Task: estimate the B3LYP-D4/C-PCM with no outer waters result for [WO2(C2H3O2)(OH)2(H2O)]⁻ dissolved in water (distorted octahedral, singlet, ligand bound by 1 carboxyl O; ligand, in any protonation state: acetate).
Answer: bond length r(W–O) to the ligand's carboxyl group 2.221 Å, W–oxo bond length 1.745 Å, shortest W–O(hydroxo) bond distance 1.953 Å, maximum W–O bond length to a hydroxide ligand 1.960 Å and W–O(H2O) bond length 2.355 Å

Q: What does B3LYP-D4/C-PCM with no outer waters give for the aqueous [WO2(C3H2O4)(OH)2]²⁻ ion (distorted octahedral, singlet, ligand bound by 2 carboxyl O; ligand, in any protonation state: malonate)?
A: The bond length r(W–O) to the ligand's carboxyl group is 2.210 Å, the W–oxo bond length is 1.750 Å and the bond length R(W–OH) is 1.972 Å.